Compound & Symmetry & Case & Theory & Atomic volume [Å3/atom] \\
\hline
Nb2GeSn & P-6m2, No. 187 & - & DFT (PBE) & 19.0 \\
Ni9Sn2Sb & I4/mmm, No. 139 & under uniaxial strain of -3% in the [100] direction & DFT (PBE) & 12.9 \\